Simulation summary

GGA-PBEsol run on beryllium- and tin-codoped wurtzite GaN, with 16.7% and 16.7% of cation sites occupied, respectively, fully relaxed, single Ga₃₂Be₈Sn₈N₄₈ SQS, single domain (remark: not checked against measurements) finished: piezoelectric constant e33 = 0.86 C/m², piezoelectric constant e31 = -0.44 C/m², piezoelectric constant e15 = -0.28 C/m², piezoelectric constant e31,f of a clamped film = -0.67 C/m²